| compound | symmetry | theory | electronic DOS in a window of about ±0.4 eV centered on the Fermi energy [states/eV per atom] |
|---|---|---|---|
| CaLa₉Y₂ | P4/mmm, #123 | WC | 1.552 |